Computed values

Al₃Ti (space group I4/mmm)
functional: r²SCAN
resistivity ρa at T = 300 K: 11 μΩ·cm
c-axis resistivity at 300 K: 28 μΩ·cm
observed: Al3Ti (phase not stated): resistivity = 16.5 μΩ cm (fused sample)

Au₅Sn (space group R32)
functional: r²SCAN
resistivity ρa at T = 300 K: 15 μΩ·cm
c-axis resistivity at 300 K: 19 μΩ·cm

ZrRe2 (space group P63/mmc)
functional: PBEsol with spin–orbit coupling
resistivity ρa at T = 300 K: 94 μΩ·cm
c-axis resistivity at 300 K: 89 μΩ·cm

LaNi (space group Cmcm)
functional: r²SCAN
resistivity ρa at T = 300 K: 38 μΩ·cm
b-axis resistivity at 300 K: 82 μΩ·cm
c-axis resistivity at 300 K: 31 μΩ·cm

Ni₂P₄Sr (space group Fddd)
functional: r²SCAN
resistivity ρa at T = 300 K: 45 μΩ·cm
b-axis resistivity at 300 K: 34 μΩ·cm
c-axis resistivity at 300 K: 50 μΩ·cm

SrPt3P (space group P4/nmm)
functional: r²SCAN
resistivity ρa at T = 300 K: 200 μΩ·cm
c-axis resistivity at 300 K: 150 μΩ·cm

AlPtTm (space group Pnma)
functional: r²SCAN
resistivity ρa at T = 300 K: 23 μΩ·cm
b-axis resistivity at 300 K: 23 μΩ·cm
c-axis resistivity at 300 K: 44 μΩ·cm

MoAl5 (space group P6322)
functional: r²SCAN
resistivity ρa at T = 300 K: 11 μΩ·cm
c-axis resistivity at 300 K: 15 μΩ·cm

B₂Ir₂Zn (space group I4/mmm)
functional: PBEsol with spin–orbit coupling
resistivity ρa at T = 300 K: 10 μΩ·cm
c-axis resistivity at 300 K: 97 μΩ·cm

Ca3Rh8B6 (space group Fmmm)
functional: r²SCAN
resistivity ρa at T = 300 K: 23 μΩ·cm
b-axis resistivity at 300 K: 24 μΩ·cm
c-axis resistivity at 300 K: 32 μΩ·cm

Ti6C2N (space group P42/mnm)
functional: r²SCAN
resistivity ρa at T = 300 K: 32 μΩ·cm
c-axis resistivity at 300 K: 21 μΩ·cm

Ni₄SiSm (space group Cmmm)
functional: r²SCAN
resistivity ρa at T = 300 K: 22 μΩ·cm
b-axis resistivity at 300 K: 14 μΩ·cm
c-axis resistivity at 300 K: 17 μΩ·cm